pristine rutile TiO2(110) after adsorption of 7.8 HBr/nm², 1.15 nm² cell | r²SCAN+rVV10 (remark: a rebuilt layer, which a real surface needn't reach; from a provisional projection; sensitive to the slab's thickness) | mean ICOHP for H-O pairs where the added H binds to 1 O: -8.49 eV | mean ICOBI per H–O bond, added H with 1 O neighbors: 0.66
otherwise bare Y2O3(111) slab in the bixbyite structure carrying 1.5 adsorbed HBr per nm², 1.94 nm² cell | r²SCAN+rVV10 (remark: from a provisional projection) | mean ICOHP for H-O pairs where the added H binds to 1 O: -9.35 eV | mean ICOBI per H–O bond, added H with 1 O neighbors: 0.82